Computed values

Calculations on the band of the bend of OH bonded to Si (the 2nd highest in wavenumber of 3 such; one mode per cell) at the reacting site after the step O-H* + O-MoOCl3* → (O)2MoOCl2* + HCl (earlier: MoOCl4 binds at O-H and loses Cl as HCl) on amorphous SiO2 with 4.1 OH per nm² (1.5 nm² cell) with PBEsol (remark: not checked against measurements; one small patch, and a learned potential made the glass; another conformer than in r2SCAN+rVV10; the product may have lower forms; rough, from few k-points) yield an I_IR per cell (in-plane, x + y) of 190 km/mol.